harmonic phonons (r²SCAN, with PBEsol+U's Born charges) predicts that Li2EuHfF8 (I-4) has a mean force constant of Li by r2SCAN of 65 N/m and a root-mean-square displacement of Li along one axis at 298 K by r2SCAN of 0.119 Å.